Simulation summary

bond scission of adsorbed CH<sub>3</sub>NCH that gives CH<sub>3</sub>N* and CH* on the Al-terminated (100) surface of NiAl; harmonic transition-state theory on r2SCAN+rVV10//rev-vdW-DF2 (remark: the same calculation in rev-vdW-DF2 missed its lab check on barriers); log10 of the forward rate constant in s⁻¹ at 200 °C 1.0; log10 of the forward rate constant in s⁻¹ at 300 °C 3.3; log10 of the forward rate constant in s⁻¹ at 400 °C 4.9; log10 of the reverse rate constant in s⁻¹ at 300 °C, per site at unit coverages 2.3
the reaction Hf(NH2)CpCl2* → Hf(NH2)Cl2* + (Cp)* on Hf/N-terminated HfN(100); harmonic transition-state theory on RPBE//rev-vdW-DF2 (remark: close to its periodic image, so may depend on the cell's size); log10 of the forward rate constant in s⁻¹ at 200 °C 3.4; log10 of the forward rate constant in s⁻¹ at 300 °C 5.2; log10 of the forward rate constant in s⁻¹ at 400 °C 6.6; log10 of the reverse rate constant in s⁻¹ at 300 °C, per site at unit coverages 8.4